Calculated properties

We ran rev-vdW-DF2 on the reaction AlF* → Al* + F* on Mo(110) (remark: this method puts whole depositions too far uphill) and found that its reaction energy for separately adsorbed reactants and products is 0.67 eV.